Calculated properties

compound & space group & case & method & result \\
\hline
zinc-blende MnSe & - & - & r2SCAN & shear modulus 15 GPa; Young's modulus 41 GPa \\
rhombohedral Ca2TiGeO6 & R3, rhombohedral & - & HSE06 & net magnetic moment 0.0 μB per atom \\
monoclinic Zn2WO4 & C2/c, monoclinic & (2 4 -1)-oriented surface & r²SCAN+U & surface energy 0.4 J/m² \\
tetragonal ScOI & I4/m, tetragonal & - & r²SCAN+rVV10 & net magnetic moment 0.0 μB per atom \\